LiCo2Ge (space group Fm-3m, no. 225); r²SCAN; Fermi-level density of states 0.33 per eV per atom
BaLaI4 (space group C2/c, no. 15); r2SCAN+rVV10; Fermi-level density of states 0.016 per eV per atom
ScTa5C5 (space group C2/m); r²SCAN; Fermi-level density of states 0.27 per eV per atom
Sr2Rh2Sn3 (space group C2/m, no. 12); r²SCAN; Fermi-level density of states 0.47 per eV per atom
Ba2MgSbO6 (space group R-3m, no. 166); r²SCAN; Fermi-level density of states 0.44 per eV per atom
Pd5GaSb (space group P4/mmm, no. 123); r²SCAN; Fermi-level density of states 0.15 per eV per atom
TiCu3Zn9 (space group C2/m, no. 12); r²SCAN; Fermi-level density of states 0.35 per eV per atom
Co2PdZn8 (space group Immm, no. 71); r²SCAN; Fermi-level density of states 0.35 per eV per atom
Y2RhSn (space group P4/mmm, no. 123); r²SCAN; Fermi-level density of states 0.54 per eV per atom
MgMnRh4Al2 (space group P4/mmm, no. 123); r²SCAN; Fermi-level density of states 0.40 per eV per atom
FeNi2PtN (space group P4/mmm); r²SCAN; Fermi-level density of states 0.51 per eV per atom
Ag3Al4 (space group R-3m, no. 166); r²SCAN; Fermi-level density of states 0.29 per eV per atom
Sc2In (space group P-62m); r²SCAN; Fermi-level density of states 0.67 per eV per atom
ordered W0.25Mo0.75 (space group Cmmm, no. 65); r²SCAN; Fermi-level density of states 0.51 per eV per atom
TiNi9Zn2 (space group P4/mmm, no. 123); r²SCAN; Fermi-level density of states 0.59 per eV per atom
Mg6AgGa3 (space group P21/m); r²SCAN; Fermi-level density of states 0.33 per eV per atom